| Formula | System | Theory | Remark | Log10 of the uptake rate on Ru(0001) over that on SiOCH (150 °C) | Log10 of the uptake rate on Ru(0001) over that on SiOCH (250 °C) | Log10 of the uptake rate on Ru(0001) over that on SiOCH (350 °C) |
|---|---|---|---|---|---|---|
| Ru(0001) (bare) versus SiOCH, represented by methylated amorphous SiO2 with 2.8 Si–CH3 and 1.4 OH per nm² | initial uptake of bis(2,4-dimethylpentadienyl)ruthenium after the inhibitor (dimethylamino)trimethylsilane (100 Pa; a layer with a one-molecule gap in each cell wherever it stays, which leaves SiOCH with none), under 10 Pa of precursor | transition-state theory on optB88-vdW//r²SCAN+rVV10 (no better than guessing on published processes) | r2SCAN+rVV10 missed its lab check on sticking probabilities; first steps on ideal surfaces, not a film's selectivity; one patch of a glass that a learned potential made; the slab may have a lower form; this approach missed its lab check on selectivity; uptake on Ru(0001) may be too high; uptake on SiOCH may be too low | 7.7 | 7.0 | 6.6 |